{"formula": "amorphous HfO2 with 6.7 OH per nm²", "case": "Cl atom (bonded to Si, and to Hf of the surface; one of 2 alike) of intact adsorbed SiMeCl3, coverage 0.84 per nm²", "xc": "HSE06 ΔSCF on r²SCAN+rVV10 geometries", "remark": "its lab check passed, but had no case like this; one small patch, and a learned potential made the glass; at best metastable, as a reacted form is lower; a bond of the surface opens", "Cl 2p3/2 BE (vs. E_vac of the adsorbate-free surface, one-point calibration to experiment) [eV]": 203.39}
{"formula": "a-SiO2 with 4.1 F atoms/nm²", "case": "etch step (*O)SiF3 + FNO(g) → *ONO + SiF4(g) (FNO breaking the last Si-O back bond; once the site has reacted with 2 HF), at the Si that starts bonded to F at 1.56, F at 1.57, F at 1.57 and O at 1.60 Å, whose 1.60 Å bond breaks, 1.45 nm² cell", "xc": "transition-state theory on HSE06-D3(BJ)//r²SCAN+rVV10 with a CCSD(T) cluster correction", "remark": "r2SCAN+rVV10 missed its lab check on barriers; a lower path may exist; one patch of a glass that a learned potential made; one site of one small amorphous model; the surface is metastable, as it has a lower form", "decadic logarithm of the barrier-crossing frequency per vacant site in s⁻¹ from the gas at 1 Torr and 25 °C": -5.2, "decadic logarithm of the barrier-crossing frequency per vacant site in s⁻¹ from the gas at 1 Torr and 250 °C": -2.8, "decadic logarithm of the barrier-crossing frequency per vacant site in s⁻¹ from the gas at 1 Torr and 600 °C": -1.4, "log10 of the rate constant in s⁻¹ for reaction from the adsorbed state at 25 °C": -0.1, "log10 of the rate constant in s⁻¹ for reaction from the adsorbed state at 250 °C": 4.4, "log10 of the rate constant in s⁻¹ for reaction from the adsorbed state at 600 °C": 6.8}